Within PBE0-D3(BJ)//ωB97X-D3(BJ), the vapor-phase ligand metathesis of RhCl(PF₃)₂ with Si₂H₆ giving RhH(PF₃)₂ and SiH₃SiH₂Cl (remark: not checked against measurements; the saddle lies below the separated products) is found to have an activation enthalpy at 298 K (from separated reactants, singlet path) of -69.5 kJ/mol.
the Fd-3m germanium host with bismuth impurities at 3.12% occupancy of the Ge site (1.4×10²¹ cm⁻³) (neutral dopants on a regular lattice, r2SCAN cell of the dopant-free crystal, SOC off, L valley used for the CBM) was studied in TASK on r2SCAN geometries (remark: not checked against measurements), where its shift on doping of the lowest level into which the conduction band edge splits equals -0.398 eV, its spectral weight of the lowest level into which the conduction band edge splits equals 23 %, its shift on doping of the second-lowest level into which the conduction band edge splits equals -0.071 eV and its spectral weight of the second-lowest level into which the conduction band edge splits equals 72 %.
the gas-phase dissociation LaH2(OH)⁻ → LaH(OH) + H⁻ was studied in ωB97M-V//ωB97X-D3(BJ) (remark: not checked against measurements), where its dissociation energy at 0 K equals 2.73 eV.
Within PBE0-D3(BJ)/SMD//B3LYP-D4, the aqueous Si(OH)₃-N(CH₃)₂ + F⁻ reaction (Si–N cleavage, SiCN cluster model) (3 extra explicit H2O, [etchant] = 1 M, associative pathway) (remark: this method missed its lab check; ωB97M-V's Si-N barriers are far below those from measured etch rates) is found to have a Gibbs energy barrier at 25 °C (largest rise from the reactants or any minimum reached first) of 54.4 kJ/mol and a log10 of the Eyring rate per bond in s⁻¹ (25 °C, 1 mol/L of etchant) of 3.3.